Calculated properties

Crystal; Case; Method; Density of states within about 0.4 eV of the Fermi level [states/eV per atom]
h-W2N3; substitutional O impurity at the N site (O_N) (3-fold site), 1/24 substitution; r2SCAN+rVV10; 0.328